DFT results

Q: What does ωB97M-V//ωB97X-D3(BJ) give for the gas-phase dissociation SiMe3(dmae) → SiMe3 + dmae (dmae: 2-dimethylaminoethoxo) (remark: not checked against measurements)?
A: The bond dissociation energy at 0 K is 5.10 eV.

Q: What does B2GP-PLYP-D3(BJ)//ωB97X-D3(BJ) give for the separation of gas-phase Ga(SH) into neutral Ga and SH fragments (remark: not checked against measurements)?
A: The bond dissociation energy at 0 K is 3.56 eV.

Q: What does PBE0-D3(BJ)//ωB97X-D3(BJ) give for the gas-phase dissociation GaMe2(NMe2) → GaMe(NMe2) + CH3 (remark: not checked against measurements)?
A: The bond dissociation energy at 0 K is 3.18 eV.

Q: What does B2GP-PLYP-D3(BJ)//ωB97X-D3(BJ) give for the gas-phase dissociation Nb(NMe2)2 → Nb(NMe2) + NMe2 (remark: not checked against measurements)?
A: The bond dissociation energy at 0 K is 3.70 eV.